DFT results

monoclinic Cu$_2$Ta$_4$O$_{11}$ in #15, compare: mixture
functional: DFT-PBEsol
PBEsol equilibrium volume: 12.22 A^3/atom
E$_f$ (PBEsol): -2.416 eV per atom

hexagonal Ba$_2$SrC$_6$F$_5$ in #187, compare: mixture
functional: DFT-PBEsol
PBEsol equilibrium volume: 13.00 A^3/atom
E$_f$ (PBEsol): -2.099 eV per atom